First-principles data

Q: What does r²SCAN on r²SCAN+rVV10 geometries give for a surface Si atom (bonded to 3 Si, and to B of the adsorbate; level with the adsorbate-free surface's top heavy atom) beside the adsorbed product of the step Si-H* + B2H6 → Si-B2H5* + H2 on H-terminated Si(100)-(2×1) (one H per dimer atom) (surface coverage 0.85 nm⁻²) (remark: the product may have lower forms)?
A: The Q<sub>Bader</sub> of Si (ground state) is 0.55 e and the Bader charge of Si with the core hole (hole charge included) is -1.22 e.

Q: What does r²SCAN on r²SCAN+rVV10 geometries give for a Si atom (in SiH2; bonded to 2 H, and to F and Al of the surface) of reacted SiH2 (turned into FH2Si (with F from the slab, on Al)) on Al<sub>2</sub>O<sub>3</sub>(0001) (α phase, fluorinated, bridging F: 15.3 nm⁻²) (surface coverage 0.73 nm⁻²) (remark: other products may be lower)?
A: The Q<sub>Bader</sub> of Si (ground state) is 1.53 e, the Bader charge of Si with the core hole (hole charge included) is 1.26 e and the adsorbate Bader electron gain in the core-hole state (overstates charge transfer) is 0.40.

Q: What does r²SCAN on r²SCAN+rVV10 geometries give for a Si atom (in H2ISi; bonded to 2 H and I, and to O of the surface) of the adsorbed product of the step O-H* + SiH2I2 → O-SiH2I* + HI on amorphous SiO<sub>2</sub> surface at a coverage of 4.1 OH per nm² (surface coverage 0.69 nm⁻²) (remark: one small patch, and a learned potential made the glass; the surface is metastable, as it has a lower form; the product may have lower forms)?
A: The Q<sub>Bader</sub> of Si (ground state) is 2.69 e, the Bader charge of Si with the core hole (hole charge included) is 1.85 e and the adsorbate Bader electron gain in the core-hole state (overstates charge transfer) is 0.23.

Q: What does r²SCAN on r²SCAN+rVV10 geometries give for a Si atom (bonded to 2 N and 2 C) of gaseous bis(dimethylamino)dimethylsilane (SiMe2(NMe2)2) (isolated molecule)?
A: The Q<sub>Bader</sub> of Si (ground state) is 2.95 e and the Bader charge of Si with the core hole (hole charge included) is 2.45 e.

Q: What does r²SCAN give for a Hf-site vacancy (V<sub>Hf</sub>) in hafnon (HfO<sub>4</sub>Si) (charge -4, atom: Si with 4 O at 1.58 to 1.66 Å, 3.0 Å from the defect)?
A: The QTAIM atomic charge of Si in the ground state is 3.19 e and the shift in the QTAIM atomic charge of Si from its value in the defect-free crystal is 0.00 e.

Q: What does r²SCAN give for interstitial Mo in 4H-SiC (space group P63mc) (4H polytype, charge 0, atom: Si with 4 C at 1.79 to 1.88 Å, 4.0 Å from the defect)?
A: The QTAIM atomic charge of Si in the ground state is 2.78 e and the shift in the QTAIM atomic charge of Si from its value in the defect-free crystal is 0.04 e.

Q: What does r²SCAN on r²SCAN+rVV10 geometries give for a surface Si atom (bonded to 3 Ge, and to Si of the adsorbate; 0.1 Å above the adsorbate-free surface's top heavy atom) beside the adsorbed product of the step Si-H* + SiMe3(NMe2) → Si-SiMe3* + HNMe2 on Si0.5Ge0.5(100)-(2×1), with one H on each dimer atom (coverage 0.82 per nm²) (remark: one random arrangement of the alloy; the product may have lower forms)?
A: The Q<sub>Bader</sub> of Si (ground state) is 0.04 e and the Bader charge of Si with the core hole (hole charge included) is -0.83 e.

Q: What does r²SCAN on r²SCAN+rVV10 geometries give for a surface Si atom (bonded to 2 Si and 2 Ti, and to N of the adsorbate; 0.2 Å above the adsorbate-free surface's top heavy atom) beside intact adsorbed N2 on bare, unpassivated (001) surface of the C54 polymorph of TiSi<sub>2</sub> (surface coverage 0.64 nm⁻²) (remark: the thin slab distorts; the surface is metastable, as it has a lower form; a bond of the surface opens)?
A: The Q<sub>Bader</sub> of Si (ground state) is 0.48 e and the Bader charge of Si with the core hole (hole charge included) is -0.20 e.

Q: What does r²SCAN on r²SCAN+rVV10 geometries give for a surface Si atom (bonded to 3 Co and 2 Si, and to C of the adsorbate; 0.1 Å above the adsorbate-free surface's top heavy atom; one of 2 alike) beside intact adsorbed CpH on adsorbate-free (111) surface of CoSi<sub>2</sub> with Si/Co/Si as its top three atomic layers (surface coverage 0.91 nm⁻²)?
A: The Q<sub>Bader</sub> of Si (ground state) is 1.01 e and the Bader charge of Si with the core hole (hole charge included) is -0.03 e.

Q: What does r²SCAN on r²SCAN+rVV10 geometries give for a surface Si atom (bonded to 3 N and H; 0.3 Å below the adsorbate-free surface's top heavy atom) beside intact adsorbed SiH4 on clean β-Si<sub>3</sub>N<sub>4</sub>(0001) surface (surface coverage 0.67 nm⁻²) (remark: the surface is metastable, as it has a lower form; at best metastable, as a reacted form is lower)?
A: The Q<sub>Bader</sub> of Si (ground state) is 2.96 e and the Bader charge of Si with the core hole (hole charge included) is 2.73 e.

Q: What does r²SCAN on r²SCAN+rVV10 geometries give for a Si atom (in C3H7Cl2Si; bonded to C and 2 Cl, and to O of the surface) of reacted Si(nPr)Cl3 (split into C3H7Cl2Si (on O) and Cl (on Mo)) on Mo(110) slab with a p(2×1) array of O adatoms in threefold-coordinated hollows (½ monolayer) (surface coverage 0.89 nm⁻²) (remark: other products may be lower)?
A: The Q<sub>Bader</sub> of Si (ground state) is 2.92 e, the Bader charge of Si with the core hole (hole charge included) is 2.32 e and the adsorbate Bader electron gain in the core-hole state (overstates charge transfer) is 0.55.

Q: What does r²SCAN on r²SCAN+rVV10 geometries give for a Si atom (in Cl5Si2; bonded to 2 Cl and Si, and to N of the surface) of reacted Si2Cl6 (split into Cl5H2NSi2 (with NH2 from the slab, with no bond to the surface) and Cl (on Al)) on AlN(0001) surface with 3/4 of the topmost Al atoms terminated by NH<sub>2</sub> and the remaining 1/4 by NH<sub>3</sub> (surface coverage 1.00 nm⁻²) (remark: the slab has an unscreened polarization field; other products may be lower)?
A: The Q<sub>Bader</sub> of Si (ground state) is 2.46 e, the Bader charge of Si with the core hole (hole charge included) is 1.62 e and the adsorbate Bader electron gain in the core-hole state (overstates charge transfer) is 0.31.

Task: estimate the r²SCAN on r²SCAN+rVV10 geometries result for a surface Si atom (bonded to 4 Ni and Si, and to O of the adsorbate; 0.1 Å above the adsorbate-free surface's top heavy atom; one of 2 alike) beside reacted O2 (split into 2 × O (on Si)) on NiSi(010) (clean surface, Pnma indexing, b = shortest axis) (surface coverage 0.89 nm⁻²) (remark: the thin slab distorts; the surface is metastable, as it has a lower form; other products may be lower).
Answer: Q<sub>Bader</sub> of Si (ground state) 1.10 e and Bader charge of Si with the core hole (hole charge included) 0.40 e

Q: What does r²SCAN give for Si on Pt's site at the intrinsic stacking fault on (111) in Pt (space group Fm-3m)?
A: The silicon Bader net charge at the nearest site to the fault plane is 1.11 e, the distance between silicon and its closest atom, for Si on the site nearest the fault plane is 2.638 angstrom, the Bader charge of Si far from the fault is 1.07 e, the Si nearest-neighbour distance far from the fault plane is 2.717 angstrom and the relaxation volume at a bulk-like site far from the fault plane is -2.9 Å3.

Q: What does r²SCAN give for a pair made of antisite O on the N sublattice and a Si-site vacancy (O<sub>N</sub>–V<sub>Si</sub>) in sinoite (N<sub>2</sub>OSi<sub>2</sub>) (charge -1, atom: Si with 2 O at 1.62 Å and 2 N at 1.71 to 1.73 Å, 1.6 Å from the defect)?
A: The QTAIM atomic charge of Si in the ground state is 3.16 e and the shift in the QTAIM atomic charge of Si from its value in the defect-free crystal is 0.03 e.